Q: What does transition-state theory on r2SCAN+rVV10 (no better than guessing on published processes) give for the initial uptake of TiCl4 after the inhibitor acetic acid (100 Pa; a layer with a one-molecule gap in each cell wherever it stays) on bare TiN(100) versus amorphous Si3N4 with 4.3 NH2 and 4.3 NH per nm² (precursor at 10 Pa) (remark: this method missed its lab check on sticking probabilities; first steps on ideal surfaces, not a film's selectivity; one patch of a glass that a learned potential made; the limits are for a further step that takes 1 s or no time; the slab has a lower form; this approach missed its lab check on selectivity; uptake on TiN(100) is rough)?
A: The lower limit of log10 of the uptake rate on TiN(100) over that on Si3N4 (250 °C) is -2.9, the lower limit of log10 of the uptake rate on TiN(100) over that on Si3N4 (350 °C) is -2.4, the upper limit of log10 of the uptake rate on TiN(100) over that on Si3N4 (250 °C) is 2.5 and the upper limit of log10 of the uptake rate on TiN(100) over that on Si3N4 (350 °C) is 2.8.